Calculated properties

Formula & Space group & Theory & Result \\
\hline
gold tin silicide (Au$_5$SnSi) & P4/mmm & DFT-r2SCAN & cell volume per atom 19 Å³ per atom \\
Hf$_2$ZrFe$_2$Pd$_2$As$_4$ & Pm & DFT-r2SCAN & unsigned on-site spin magnetic moment (Zr, w/ SOC) 0.18 μ_B; unsigned on-site spin magnetic moment (Fe, w/ SOC) 2.47 μ_B; total spin moment M$_{spin}$ with spin–orbit coupling (SOC) 4.13 μB per formula unit \\
PdPtGe & P63mc & DFT-r2SCAN & theoretical fundamental gap including spin–orbit effects 0.00 eV \\
cesium platinum phosphide (Cs$_3$PtP$_2$) & C2/c & r2SCAN+rVV10 & unscreened Drude plasma energy 1.56 eV; lowest principal unscreened plasma frequency 0.35 eV; lowest plasmon frequency 1.03 eV; transparency window width above the plasmon energy 0.00 eV; opaque-surface solar absorptance α$_{sol}$ 73 %; daylight transmission at 10 nm thickness 60 % \\
KCoIrS3 & P21/m & DFT-r2SCAN & unsigned on-site spin magnetic moment (Co, w/ SOC) 2.09 μ_B \\
LaYPdCu & Amm2 & DFT-r2SCAN & interband contribution to ε$_2$ at 3 eV 9.5; interband contribution to ε$_2$ at 5 eV 6.7 \\
lanthanum rhodium palladium germanide (LaRhPdGe$_2$) & P4/nmm & DFT-r2SCAN & interband contribution to ε$_2$ at 0.5 eV 47; interband contribution to ε$_2$ at 0.75 eV 50; interband contribution to ε$_2$ at 1 eV 31; interband contribution to ε$_2$ at 1.25 eV 26; interband contribution to ε$_2$ at 1.5 eV 20; interband contribution to ε$_2$ at 2 eV 16 \\
magnesium chromium hafnium nitride (Mg$_3$CrHf$_2$N$_6$) & C2/m & DFT-r2SCAN & unsigned on-site spin magnetic moment (Cr, w/ SOC) 2.06 μ_B; total spin moment M$_{spin}$ with spin–orbit coupling (SOC) 2.00 μB per formula unit \\
La2Zr2O7 & C2/m & DFT-r2SCAN & effective mass of electrons along the crystallographic b axis 0.54 mₑ; electron m* at 10° relative to the a–b plane normal 0.55 mₑ; effective mass m$_n$* for electrons 10° away from the a axis 0.59 mₑ \\
intermetallic ZrTi$_2$V & P4/mmm & DFT-r2SCAN & Zr 4d PDOS per atom integrated over occupied states 3.3; DOS-weighted average of E − E$_F$ over occupied Zr 4d states -1.36 eV; Ti 3d PDOS per atom integrated over occupied states 2.9; DOS-weighted average of E − E$_F$ over occupied Ti 3d states -1.35 eV; V 3d PDOS per atom integrated over occupied states 3.9; DOS-weighted average of E − E$_F$ over occupied V 3d states -1.72 eV \\
C$_{11}$H$_{11}$N$_5$O$_7$ & P-1 & r2SCAN+rVV10 & CBM effective mass 16.00 mₑ \\
La$_3$Ta$_2$N$_5$S$_2$ & I4/mmm & DFT-r2SCAN & electron effective mass for density of states calculations 0.61 mₑ; conduction band effective density of states N$_c$ at 300 K 1.2e+19 cm⁻³; spacing of the two lowest CBs 0.18 eV; effective mass of holes 1.1 mₑ; density of states effective mass of holes 2.6 mₑ; valence-band effective DOS at 300 K 1.1e+20 cm⁻³ \\